## MgTa2N4 (Cmcm)
DFT (r2SCAN) results
quadrupole coupling size (Ta): 724 MHz
highest NQR line (Ta): 148 MHz

## V2RhC (P63/mmc)
DFT (r2SCAN) results
colour CIELAB (L*): 86
colour CIELAB (a*): -1
colour CIELAB (b*): 6
colour CIELAB (C*): 6

## (S8)3(PBr3) (R3m, No. 160)
r2SCAN+rVV10 results
formation energy: -0.06 eV per atom

## PuSiPO (Pmc2_1, No. 26)
DFT (r2SCAN) results
states at Fermi level with spin-orbit coupling: 0.60 per eV per atom